Crystal & System & Theory & Remark & Result \\
\hline
hcp Ru (11-22)[1-100] symmetrical tilt grain boundary containing Ti & substitutional (Ru replaced), solute loading 4.23 atoms per nm² & r²SCAN & - & nearest-neighbour Ti–Ru spacing (minimum) 2.59 Å; net Bader charge of the Ti solute atom 1.46 e; solute-induced expansion normal to the boundary (relative to the clean boundary) 0.03 Å \\
junction of hcp titanium with hcp ruthenium, both (0001)-oriented & most stable of 3 small samples, stacked bottom to top, 13:16 surface unit cells, max. strain 1.1%, 14° twist between close-packed directions, the two interfacial planes randomly intermixed (~50% of atoms exchanged) & r²SCAN & the mixing is imposed, and needn't be stable & shortest Ti–Ru distance across the interface between the lower Ti and upper Ru slabs 2.37 Å \\
Ti-substituted Σ5 (310)[001] STGB (Ru site) of CsCl-type RuAl & with 1.18 solute atoms per square nanometre & r²SCAN & - & nearest-neighbour Ti–Ru spacing (minimum) 2.42 Å; nearest-neighbour Ti–Al spacing (minimum) 2.58 Å; net Bader charge of the Ti solute atom 1.34 e; solute-induced expansion normal to the boundary (relative to the clean boundary) 0.03 Å \\